Computed values

- intermetallic TaFePtPd (I-4m2), -1% (001) biaxial strain: MS1 total magnetic moment per atom 0.51 μ_B/atom
- Mn2RhB2 (manganese rhodium boride) (Cmmm), +1.5% shear, axes [010] and [001]: HSE06 total magnetic moment per atom 1.57 μ_B/atom